First-principles data

Task: estimate the hybrid DFT (HSE06) result for a neutral H interstitial defect in ordered CaGa0.5Al0.5 [Cmcm] (32-site supercell).
Answer: mean density of states in a window of roughly ±0.4 eV centred on E_F 0.437 states/eV per atom

Task: estimate the AM05 result for an In atom occupying a Zn lattice site in Ba-Pd-Zn compound Ba3Pd4Zn4 [I-42m] (site fraction 1/12).
Answer: mean density of states in a window of roughly ±0.4 eV centred on E_F 0.536 states/eV per atom

Task: estimate the TPSS result for Hf3TaS2Te5Se [Pm].
Answer: mean density of states in a window of roughly ±0.4 eV centred on E_F 0.390 states/eV per atom

Q: What does hybrid DFT (HSE06) give for neutral Zr on the Ti site in ordered Zr0.5Ti1.5C [P-3m1] (36-site supercell)?
A: The mean density of states in a window of roughly ±0.4 eV centred on E_F is 0.533 states/eV per atom.

Q: What does vdW-DF2 give for a neutral Cu-on-Y antisite in Y2Ni3Cu [P63/mmc] (36-atom cell)?
A: The mean density of states in a window of roughly ±0.4 eV centred on E_F is 0.593 states/eV per atom.

Task: estimate the r2SCAN+rVV10 result for a neutral missing O atom (next to 2 Ir) in pyrochlore Lu2Ir2O7 (44-site supercell).
Answer: mean density of states in a window of roughly ±0.4 eV centred on E_F 0.468 states/eV per atom

Q: What does DFT-PBEsol give for a neutral missing Al atom in Y-Au-Al compound YAu2Al2 [I4/mmm] (25-site supercell)?
A: The mean density of states in a window of roughly ±0.4 eV centred on E_F is 0.503 states/eV per atom.

Task: estimate the MS0 result for a Sr atom occupying a Ba lattice site in barium titanium oxide (Ba2Ti5O9) [P4/mmm] (site fraction 1/4).
Answer: mean density of states in a window of roughly ±0.4 eV centred on E_F 0.308 states/eV per atom

Q: What does DFT (r2SCAN) give for Ga3Al5N7As [Cm]?
A: The mean density of states in a window of roughly ±0.4 eV centred on E_F is 0.026 states/eV per atom.

Task: estimate the BEEF-vdW result for a Nb atom occupying a Sc lattice site in Sc-Ti-Co compound ScTiCo2 [P4/mmm] (site fraction 1/8).
Answer: mean density of states in a window of roughly ±0.4 eV centred on E_F 0.825 states/eV per atom, near-E_F spin polarization 16.25 %, cell spin magnetic moment 9.799 μ_B and largest local magnetic moment (spin contribution) 0.822 μ_B

Q: What does DFT-PBEsol give for Zr4CuSe4S4 [I-4m2]?
A: The mean density of states in a window of roughly ±0.4 eV centred on E_F is 0.293 states/eV per atom.

Q: What does r2SCAN+SOC give for Al substituting for Sn in La2Pt3Sn [P63/mmc] (1 in 6)?
A: The mean density of states in a window of roughly ±0.4 eV centred on E_F is 0.652 states/eV per atom.

Task: estimate the DFT-PBEsol result for a neutral missing Ag atom (site 3 of 3) in Mg-Ag-Sn compound Mg6Ag5Sn [C2/m] (24-site supercell).
Answer: mean density of states in a window of roughly ±0.4 eV centred on E_F 0.300 states/eV per atom

Q: What does HISS give for the Ir-Cu-Al compound IrCuAl2 [Cmme]?
A: The mean density of states in a window of roughly ±0.4 eV centred on E_F is 0.055 states/eV per atom.

Q: What does DFT-PBEsol give for a neutral missing O atom (site 8 of 8) in niobium vanadium oxide (NbV3O8) [Pm] (24-site supercell)?
A: The mean density of states in a window of roughly ±0.4 eV centred on E_F is 0.386 states/eV per atom, the near-E_F spin polarization is 65.94 %, the cell spin magnetic moment is 7.927 μ_B and the largest local magnetic moment (spin contribution) is 1.112 μ_B.

Task: estimate the DFT (r2SCAN) result for the Fe-Pt-Pd-Ni compound Fe3PtPdNi7 [Pmm2].
Answer: mean density of states in a window of roughly ±0.4 eV centred on E_F 0.625 states/eV per atom, near-E_F spin polarization -57.54 % and largest local magnetic moment (spin contribution) 3.353 μ_B